Simulation summary

1. blue gold (AuIn₂): PBEsol (remark: doubtful) ρ 10.21 g/cc [measured: density 10.3 g/cm³]
2. AlPSe₄ (space group I222, orthorhombic): PBE+D3(BJ) ρ 3.876 g/cc, average distance from each atom to its closest neighbor 2.266 Å, unit-cell edge length a 5.836 Å, cell parameter along the b axis 5.949 Å, c lattice constant 9.227 Å, average Se-site bond length (2 nearest neighbors) 2.322 Å
3. KScTi2O6 (space group Pmm2): PBEsol ρ 3.726 g/cc, average distance from each atom to its closest neighbor 1.947 Å, unit-cell edge length a 3.417 Å, cell parameter along the b axis 7.482 Å, c lattice constant 4.807 Å, average Sc-site bond length (12 nearest neighbors) 2.595 Å
4. Mo (space group I4/mmm, tetragonal): PBE ρ 9.870 g/cc, average distance from each atom to its closest neighbor 2.639 Å, unit-cell edge length a 2.639 Å, c lattice constant 4.636 Å, average Mo-site bond length (12 nearest neighbors) 2.864 Å [measured: Mo (Im-3m): density 10.3 g/cm³ (fibre)]
5. Zn₅HgSe₅Te (space group P3m1, trigonal): PBEsol ρ 5.960 g/cc, average distance from each atom to its closest neighbor 2.475 Å, unit-cell edge length a 4.084 Å, c lattice constant 20.25 Å, average Zn-site bond length (4 nearest neighbors) 2.493 Å
6. MgSiSb₂ (space group Pna2₁, orthorhombic): PBE ρ 3.961 g/cc, average distance from each atom to its closest neighbor 2.654 Å, unit-cell edge length a 7.560 Å, cell parameter along the b axis 9.027 Å, c lattice constant 7.271 Å, average Sb-site bond length (4 nearest neighbors) 2.727 Å
7. In₄PSb₃ (space group Cm, monoclinic): PBEsol ρ 5.526 g/cc, average distance from each atom to its closest neighbor 2.690 Å, unit-cell edge length a 16.67 Å, cell parameter along the b axis 4.485 Å, c lattice constant 7.767 Å, ∠(a, c) of the conventional cell 117.7 deg
8. LaGdV₂O₈ (space group I4̄m2, tetragonal): PBE ρ 4.929 g/cc, average distance from each atom to its closest neighbor 1.840 Å, unit-cell edge length a 7.404 Å, c lattice constant 6.466 Å, average La-site bond length (8 nearest neighbors) 2.498 Å
9. B2 NbRu: PBEsol ρ 10.44 g/cc, average distance from each atom to its closest neighbor 2.716 Å, unit-cell edge length a 3.137 Å, average Ru-site bond length (8 nearest neighbors) 2.716 Å [measured: a = 3.176 Å (β austenite, B2, high-temperature phase)]
10. TiTaNiAl₉ (space group Fmm2, orthorhombic): PBE ρ 4.708 g/cc, average distance from each atom to its closest neighbor 2.692 Å, unit-cell edge length a 5.462 Å, cell parameter along the b axis 8.311 Å, c lattice constant 16.48 Å, average Ni-site bond length (12 nearest neighbors) 2.802 Å
11. AgCuAuSn (space group F-43m): PBEsol ρ 11.84 g/cc, average distance from each atom to its closest neighbor 2.810 Å, unit-cell edge length a 6.489 Å, average Au-site bond length (8 nearest neighbors) 2.810 Å
12. Sr₂HfLaO₆ (space group Fm3̄m, cubic): LDA ρ 6.267 g/cc, average distance from each atom to its closest neighbor 2.245 Å, unit-cell edge length a 8.545 Å, average La-site bond length (6 nearest neighbors) 2.251 Å
13. Pb₂MgF₆ (space group P3̄m1, trigonal): PBE ρ 6.521 g/cc, average distance from each atom to its closest neighbor 2.297 Å, unit-cell edge length a 4.105 Å, c lattice constant 9.645 Å, average Pb-site bond length (8 nearest neighbors) 2.571 Å
14. In₂Bi₂Te₃ (space group R3̄m, rhombohedral): PBE+D3(BJ) ρ 7.822 g/cc, average distance from each atom to its closest neighbor 3.000 Å, unit-cell edge length a 4.325 Å, c lattice constant 40.51 Å, average In-site bond length (6 nearest neighbors) 3.034 Å
15. SnTiS4 (space group P3m1): r²SCAN+D3(BJ) ρ 3.837 g/cc, average distance from each atom to its closest neighbor 2.494 Å, unit-cell edge length a 3.544 Å, c lattice constant 11.73 Å, average Ti-site bond length (6 nearest neighbors) 2.450 Å
16. cubic SrVO3 (space group Pm-3m), spins alternating (111) planes: PBE ρ 5.396 g/cc, average distance from each atom to its closest neighbor 2.089 Å
17. Ge₃SiO₈ (space group C2/m, monoclinic): PBE ρ 5.563 g/cc, average distance from each atom to its closest neighbor 1.843 Å, unit-cell edge length a 8.833 Å, cell parameter along the b axis 5.711 Å, c lattice constant 9.878 Å, ∠(a, c) of the conventional cell 116.3 deg
18. α-Al₂O₃: PBEsol ρ 3.954 g/cc, average distance from each atom to its closest neighbor 1.862 Å, unit-cell edge length a 4.775 Å, c lattice constant 13.01 Å, average Al-site bond length (6 nearest neighbors) 1.918 Å [measured: density 3.9 g/cm³ (Dupont fibre), a = 4.75, c = 12.97 Å (corundum, 298 K)]
19. zinc-blende GaSb (space group F4̄3m, cubic), +2% biaxial strain in the (001) plane: PBEsol ρ 5.455 g/cc, average distance from each atom to its closest neighbor 2.666 Å, distance from gallium to the closest atom in its first coordination shell 2.666 Å, largest Ga–ligand distance in the first coordination shell 2.666 Å, ε_zz (z normal to the (001) plane) -1.858 % [measured: unstrained GaSb (zincblende, F-43m): density 5610 kg/m³ (298 K)]
20. wurtzite HgTe (space group P63mc): PBE ρ 7.380 g/cc, average distance from each atom to its closest neighbor 2.881 Å, unit-cell edge length a 4.701 Å, c lattice constant 7.718 Å, average Hg-site bond length (4 nearest neighbors) 2.884 Å [measured: HgTe (F-43m): density 8.17 g/cm³]
21. FeCo₂Ni₄Zn (space group Pmm2, orthorhombic): PBEsol ρ 9.153 g/cc, average distance from each atom to its closest neighbor 2.447 Å, unit-cell edge length a 3.509 Å, cell parameter along the b axis 3.539 Å, c lattice constant 6.923 Å, average Zn-site bond length (12 nearest neighbors) 2.491 Å
22. TiSiCSn (space group Pmn21): PBEsol ρ 5.655 g/cc, average distance from each atom to its closest neighbor 2.177 Å, unit-cell edge length a 3.159 Å, cell parameter along the b axis 9.096 Å, c lattice constant 4.224 Å, average first-shell bond length around the Ti site 2.763 Å
23. Cs₂LiAsBr₆ (space group P4/mmm, tetragonal): PBEsol ρ 4.383 g/cc, average distance from each atom to its closest neighbor 2.824 Å, unit-cell edge length a 5.311 Å, c lattice constant 11.11 Å, average Li-site bond length (6 nearest neighbors) 2.761 Å
24. VZrRuN₃ (space group P6̄, hexagonal): PBEsol ρ 7.559 g/cc, average distance from each atom to its closest neighbor 2.060 Å, unit-cell edge length a 5.094 Å, c lattice constant 2.788 Å, average V-site bond length (6 nearest neighbors) 2.038 Å
25. ZrWNi (space group Imma), spins alternating (110) planes: PBE ρ 11.20 g/cc, average distance from each atom to its closest neighbor 2.710 Å
26. Hf₃Sb₂S₃ (space group P6̄2m, hexagonal): PBE ρ 7.859 g/cc, average distance from each atom to its closest neighbor 2.630 Å, unit-cell edge length a 7.301 Å, c lattice constant 4.006 Å, average Sb-site bond length (6 nearest neighbors) 3.019 Å
27. TiVO₄ (space group I4̄m2, tetragonal), started as Imm2: PBEsol ρ 4.122 g/cc, average distance from each atom to its closest neighbor 1.909 Å, unit-cell edge length a 3.743 Å, c lattice constant 9.361 Å, minimum nearest-neighbour distance for V 1.901 Å
28. SnV₃Ge₄ (space group P4̄3m, cubic): PBEsol ρ 4.942 g/cc, average distance from each atom to its closest neighbor 2.455 Å, unit-cell edge length a 5.737 Å, average V-site bond length (4 nearest neighbors) 2.418 Å
29. K₂AgBr₃ (space group P3̄m1, trigonal): PBEsol ρ 3.920 g/cc, average distance from each atom to its closest neighbor 3.063 Å, unit-cell edge length a 4.399 Å, c lattice constant 10.76 Å, average Br-site bond length (6 nearest neighbors) 3.118 Å
30. AlGaN₂ (space group P3m1, trigonal): PBE ρ 4.623 g/cc, average distance from each atom to its closest neighbor 1.922 Å, unit-cell edge length a 3.172 Å, c lattice constant 5.142 Å, average Al-site bond length (4 nearest neighbors) 1.917 Å
31. SnSi₁₅ (space group Amm2, orthorhombic): PBEsol ρ 2.687 g/cc, average distance from each atom to its closest neighbor 2.367 Å, unit-cell edge length a 3.894 Å, cell parameter along the b axis 7.792 Å, c lattice constant 21.99 Å, average Sn-site bond length (4 nearest neighbors) 2.531 Å
32. SnZr₃SSe₇ (space group P3m1, trigonal): PBE+D3(BJ) ρ 5.549 g/cc, average distance from each atom to its closest neighbor 2.672 Å, unit-cell edge length a 3.748 Å, c lattice constant 24.03 Å, average Sn-site bond length (6 nearest neighbors) 2.704 Å